According to r2SCAN meta-GGA, TiGe2Si9N16(1 0 -1) surface (Pm) has an E_surf of 1.96 J/m2. According to r2SCAN meta-GGA, Ti2Sr3BaGe2O12(1 0 1) surface (P4/mmm) (another cut) (remark: may be polar) has an E_surf of 1.43 J/m2.